Simulation summary

1. MgAu2F12 (P-4m2): HSE06 theoretical E<sub>g</sub> (direct) 3.53 eV, theoretical fundamental gap including spin–orbit effects 3.47 eV
2. Na4MgBi2 (R3m): r²SCAN+rVV10, quasi-harmonic to first order r2SCAN-calculated average linear thermal expansivity at T = 300 K 33.9 10⁻⁶/K, mode-averaged Grüneisen parameter at 300 K calculated with the r²SCAN functional 1.76
3. trigonal CaBe<sub>2</sub>As<sub>2</sub> (P-3m1): HSE06+D3 atomic volume 16.7 Å3/atom
4. orthorhombic RuBr<sub>2</sub>F (Immm): r2SCAN minimum plasma frequency over polarization directions 0.43 eV, fraction of incident solar radiation absorbed by a flat surface 77 %, localised surface plasmon Q factor (−ε<sub>1</sub>/ε<sub>2</sub>) for 1550 nm light 0.00, 1550 nm reflectivity 38 %, reflectance contrast between polarisations at 1550 nm 63 points
5. sulvanite-type copper tantalum selenide (P-43m), temperature: 300, bands: hse06, carriers: electrons, doping: 19: perturbation theory (r²SCAN) optical dielectric constant (AMSET input) 6.6
6. orthorhombic CaAl<sub>2</sub>Se<sub>4</sub> (Cccm): G0W0 from r²SCAN theoretical G0W0 band gap used for the scissor correction of the spectrum 4.54 eV, theoretical fundamental band gap from G₀W₀ 4.54 eV
7. cubic Ti<sub>2</sub>TcAl (Fm-3m): PBEsol, fully quasi-harmonic average linear CTE at 300 K from full quasi-harmonic PBEsol calculations 8.7 10⁻⁶/K
8. monoclinic NaAsTe<sub>2</sub> (Cc): r²SCAN+rVV10 density 4.70 g/cm³, E<sub>compound</sub> − E<sub>competing</sub> phases 28 meV atom⁻¹, E<sub>coh</sub> 2.72 eV/atom